formula; system; theory; remark; result
amorphous oxide of Ga and Zn in the atomic ratio 2:1; Ga atom (bonded to 4 O at 1.80 to 1.88 Å), no defects, quench #7; r²SCAN with semicore states; "such values missed their lab check; a learned potential made the glass"; quadrupole coupling C_Q of ⁷¹Ga -10.5 MHz
a-InGaZnO (In:Ga:Zn = 1:1:2); "Ga atom (bonded to 4 O; 3.91 Å from the defect) at an O vacancy with one H 2.1 Å away (charge -1; as H on metal; the missing O was bonded to 1 Ga and 3 Zn; the metals nearest to the vacant site are Ga at 1.5 Å, Zn at 1.7 Å, Zn at 1.8 Å, Zn at 2.0 Å and Zn at 3.3 Å)"; HSE06 on r²SCAN geometries; "such values missed their lab check; a learned potential made the glass; it may ionize in a larger cell; metals trap two of the electrons, and in HSE06 such forms are almost never as stable as charge +1"; quadrupole coupling C_Q of ⁷¹Ga 15.4 MHz
amorphous oxide of In and Ga in the atomic ratio 1:5; "Ga atom (bonded to 4 O; 3.63 Å from the defect) (the lower in coupling of 2 such) at an O vacancy holding one H (charge -1; as H on metal; the missing O was bonded to 3 Ga; nearest metals Ga at 1.6 Å, Ga at 1.8 Å, Ga at 2.5 Å, Ga at 3.4 Å and Ga at 3.6 Å)"; LAK on r²SCAN geometries; "such values missed their lab check; a learned potential made the glass; metals trap two of the electrons, and in HSE06 such forms are almost never as stable as charge +1"; quadrupole coupling C_Q of ⁷¹Ga 23.1 MHz
amorphous Ga-Zn oxide (Ga:Zn = 5:1); Ga atom (bonded to 4 O at 1.85 to 1.91 Å), defect-free, quenched sample 6; LAK on r²SCAN geometries; "such values missed their lab check; a learned potential made the glass"; quadrupole coupling C_Q of ⁷¹Ga -18.0 MHz
amorphous oxide of In and Ga in the atomic ratio 2:1; "Ga atom (bonded to 4 O; 3.74 Å from the defect) at interstitial H (charge +1; as a hydroxyl; nearest metals In at 2.6 Å, Ga at 2.6 Å, In at 2.7 Å, In at 2.8 Å and In at 3.5 Å)"; r²SCAN; "such values missed their lab check; a learned potential made the glass"; "quadrupole coupling C_Q of ⁷¹Ga 13.8 MHz; field-gradient asymmetry η 0.49"
a-InGaZnO (In:Ga:Zn = 1:4:1); "Ga atom (bonded to 4 O; 2.88 Å from the defect) at an O vacancy (charge +2; the missing O was bonded to 2 Ga and 1 Zn; nearest metals Ga at 2.2 Å, Zn at 2.5 Å, Ga at 2.9 Å, Ga at 3.0 Å and Ga at 3.2 Å)"; r²SCAN; "such values missed their lab check; a learned potential made the glass; includes a lasting rearrangement of the glass"; "quadrupole coupling C_Q of ⁷¹Ga -27.5 MHz; field-gradient asymmetry η 0.50"
a-InGaZnO (In:Ga:Zn = 2:3:1); "Ga atom (with a share of the trapped electrons; neighbours O at 1.89, 1.91 and 2.04 Å; nearest metal Zn at 2.62 Å; 1.51 Å from the defect) at an O vacancy (charge 0; the missing O was bonded to 2 Ga and 1 Zn; nearest metals Ga at 1.5 Å, Zn at 1.8 Å, In at 2.5 Å, Ga at 3.0 Å and Zn at 3.2 Å)"; r²SCAN; "such values missed their lab check; a learned potential made the glass; the sign means little, as η is near 1"; "quadrupole coupling C_Q of ⁷¹Ga -24.6 MHz; field-gradient asymmetry η 0.94"
a-InGaZnO (In:Ga:Zn = 3:2:1); "Ga atom (bonded to 4 O; 3.36 Å from the defect) at an O vacancy holding two H (charge +2; as one H on metal and a hydroxyl; the missing O was bonded to 2 In, 1 Ga and 1 Zn; nearest metals Zn at 1.8 Å, Ga at 1.9 Å, In at 2.8 Å, In at 2.8 Å and In at 3.2 Å)"; HSE06 on r²SCAN geometries; "such values missed their lab check; a learned potential made the glass; the sign means little, as η is near 1"; quadrupole coupling C_Q of ⁷¹Ga -19.1 MHz